First-principles data

Q: What does r²SCAN give for cubic Pr3Ni6Ga2 [No. 229]?
A: The Pr 5d electron count per atom (filled states) is 2.5, the centroid of the occupied Pr 5d PDOS (E_F = 0) is -2.41 eV, the Ni 3d electron count per atom (filled states) is 8.9, the centroid of the occupied Ni 3d PDOS (E_F = 0) is -1.92 eV, the Ga 4s electron count per atom (filled states) is 1.2 and the centroid of the occupied Ga 4s PDOS (E_F = 0) is -7.16 eV.

Q: What does r²SCAN give for TaPd7 [I4/mmm]?
A: The Ta 5d electron count per atom (filled states) is 3.6, the centroid of the occupied Ta 5d PDOS (E_F = 0) is -3.71 eV, the Pd 4d electron count per atom (filled states) is 9.3 and the centroid of the occupied Pd 4d PDOS (E_F = 0) is -3.00 eV.

Task: estimate the r²SCAN result for BaNiGa4 [Pmma].
Answer: Ba 5p electron count per atom (filled states) 5.9, centroid of the occupied Ba 5p PDOS (E_F = 0) -13.87 eV, Ni 3d electron count per atom (filled states) 8.9, centroid of the occupied Ni 3d PDOS (E_F = 0) -2.35 eV, Ga 4s electron count per atom (filled states) 1.2 and centroid of the occupied Ga 4s PDOS (E_F = 0) -6.09 eV

Task: estimate the r²SCAN result for Mg3RhZn [Pmmn].
Answer: Rh 4d electron count per atom (filled states) 9.0, centroid of the occupied Rh 4d PDOS (E_F = 0) -2.26 eV, Zn 3d electron count per atom (filled states) 10 and centroid of the occupied Zn 3d PDOS (E_F = 0) -7.49 eV

Task: estimate the r²SCAN+rVV10 result for orthorhombic Sr3PdAs2 [No. 62].
Answer: Pd 4d electron count per atom (filled states) 9.6, DOS-weighted average of E − E_VBM over occupied Pd 4d states -2.81 eV, As 4s electron count per atom (filled states) 1.8, DOS-weighted average of E − E_VBM over occupied As 4s states -10.30 eV, As 4p electron count per atom (filled states) 4.7 and DOS-weighted average of E − E_VBM over occupied As 4p states -2.16 eV

Q: What does r²SCAN give for monoclinic Cu2Ag3 [No. 12]?
A: The Cu 3d electron count per atom (filled states) is 9.8, the centroid of the occupied Cu 3d PDOS (E_F = 0) is -2.78 eV, the Ag 4d electron count per atom (filled states) is 9.9 and the centroid of the occupied Ag 4d PDOS (E_F = 0) is -4.89 eV.

Q: What does r²SCAN give for tetragonal Ir2ZrGa [No. 139]?
A: The Ga 4p electron count per atom (filled states) is 2.3 and the centroid of the occupied Ga 4p PDOS (E_F = 0) is -4.07 eV.

Task: estimate the r²SCAN result for trigonal Sr2ZnCoO2S2 [No. 156].
Answer: Zn 3d electron count per atom (filled states) 10, DOS-weighted average of E − E_VBM over occupied Zn 3d states -6.47 eV, Co 3d electron count per atom (filled states) 7.4, DOS-weighted average of E − E_VBM over occupied Co 3d states -2.29 eV, O 2p electron count per atom (filled states) 5.3 and DOS-weighted average of E − E_VBM over occupied O 2p states -2.57 eV

Q: What does r²SCAN give for Ba2CaCrO6 [Fm-3m]?
A: The Ba 5p electron count per atom (filled states) is 5.9, the DOS-weighted average of E − E_VBM over occupied Ba 5p states is -10.74 eV, the Cr 3d electron count per atom (filled states) is 3.9, the DOS-weighted average of E − E_VBM over occupied Cr 3d states is -3.98 eV, the O 2p electron count per atom (filled states) is 5.0 and the DOS-weighted average of E − E_VBM over occupied O 2p states is -1.95 eV.

Q: What does r²SCAN give for BaHfS3 [R-3c]?
A: The Ba 5p electron count per atom (filled states) is 6.0, the DOS-weighted average of E − E_VBM over occupied Ba 5p states is -12.18 eV, the Hf 5d electron count per atom (filled states) is 2.7, the S 3p electron count per atom (filled states) is 4.9 and the DOS-weighted average of E − E_VBM over occupied S 3p states is -2.05 eV.

Q: What does r²SCAN+rVV10 give for monoclinic C3H7Br2NO2Pb [No. 14]?
A: The N 2p electron count per atom (filled states) is 3.8, the DOS-weighted average of E − E_VBM over occupied N 2p states is -8.32 eV, the H 1s electron count per atom (filled states) is 0.6, the DOS-weighted average of E − E_VBM over occupied H 1s states is -6.49 eV, the Pb 6s electron count per atom (filled states) is 2.0 and the DOS-weighted average of E − E_VBM over occupied Pb 6s states is -6.30 eV.

Q: What does r²SCAN+rVV10 give for tetragonal KBaAg2Te4 [No. 107]?
A: The Te 5s electron count per atom (filled states) is 1.9, the centroid of the occupied Te 5s PDOS (E_F = 0) is -10.90 eV, the Te 5p electron count per atom (filled states) is 4.7 and the centroid of the occupied Te 5p PDOS (E_F = 0) is -2.41 eV.

Q: What does r²SCAN+rVV10 give for monoclinic Ba2InBiP [No. 11]?
A: The Ba 5p electron count per atom (filled states) is 6.0, the centroid of the occupied Ba 5p PDOS (E_F = 0) is -13.96 eV, the In 5s electron count per atom (filled states) is 1.3, the centroid of the occupied In 5s PDOS (E_F = 0) is -6.02 eV, the In 5p electron count per atom (filled states) is 2.3 and the Bi 6s electron count per atom (filled states) is 1.7.

Task: estimate the r²SCAN result for tetragonal CaYPd5Ge2 [No. 123].
Answer: Ge 4p electron count per atom (filled states) 3.0 and centroid of the occupied Ge 4p PDOS (E_F = 0) -3.63 eV

Task: estimate the r²SCAN result for tetragonal TiCrRh6 [No. 123].
Answer: Ti 3d electron count per atom (filled states) 2.7, centroid of the occupied Ti 3d PDOS (E_F = 0) -2.50 eV, Cr 3d electron count per atom (filled states) 4.9, centroid of the occupied Cr 3d PDOS (E_F = 0) -2.31 eV, Rh 4d electron count per atom (filled states) 8.2 and centroid of the occupied Rh 4d PDOS (E_F = 0) -2.97 eV

Q: What does r²SCAN+rVV10 give for triclinic C12H6N4O2S [No. 2]?
A: The C 2p electron count per atom (filled states) is 2.7, the DOS-weighted average of E − E_VBM over occupied C 2p states is -5.00 eV, the H 1s electron count per atom (filled states) is 0.7, the DOS-weighted average of E − E_VBM over occupied H 1s states is -5.54 eV, the O 2p electron count per atom (filled states) is 4.8 and the DOS-weighted average of E − E_VBM over occupied O 2p states is -3.71 eV.